Simulation summary

Task: estimate the r²SCAN-D4//ωB97X-D3(BJ) result for the gas-phase dissociative electron attachment e⁻ + HONO → NO2 + H⁻ (parent molecule: nitrous acid) (remark: not checked against measurements).
Answer: E<sub>th</sub> (thermochemical, 0 K) 2.28 eV